DFT results

At the PBEsol level, tolbachite (copper dichloride) (C2/m) shows a magnetic moment of 0.00 μB/atom.